DFT results

When the aqueous cleavage of the Si-N bond of Si(NH2)2(OH)-NHSiH3 (a cluster model of silicon nitride) by H2F3⁻ (3 further explicit waters, etchant at 1 mol/L, associative path) is calculated with LC-ωPBE-D3(BJ)/SMD//B3LYP-D4 (remark: this method missed its lab check; in ωB97M-V/SMD it lies below a neighboring minimum, so is no barrier from that side), the fourth transition-state free energy with respect to infinitely separated reactants (hydrogen transfer, 25 °C) is -39.7 kJ/mol.

When the aqueous reaction H11N5Si3 (SMILES N[Si]1(N)N[SiH2]N[SiH2]N1) + H3PO4 → Si(NH2)2(OP(O)(OH)2)(NHSiH2NHSiH2NH2) (undissociated molecules at 1 mol/L in pure water, no explicit solvent) is calculated with ωB97M-V/SMD//B3LYP-D4 (remark: checked against only a few measurements), the ΔG_rxn at 25 °C is -63.6 kJ/mol and the E_el(products) − E_el(reactants) is -130.5 kJ/mol.